Simulation summary

amorphous TeO$_2$ with one added Ru atom, in the +3 charge state, mean over the most stable site of each cell / DFT-r2SCAN (remark: this method missed its lab check; a learned potential made the glass) / distance between Ru and the closest atom: 1.96 Å